Calculated properties

- Co(0001)-supported Bi3 cluster, energetically best arrangement flat on the substrate: RPBE shortest Bi-Bi distance within the cluster 3.25 Å, shortest distance to a surface Co atom 2.61 Å, net Bader charge on the cluster 0.34 e, net Hirshfeld spin moment on the cluster 0.3 μB, adhesion energy against the free cluster frozen in this shape (positive if bound) 5.54 eV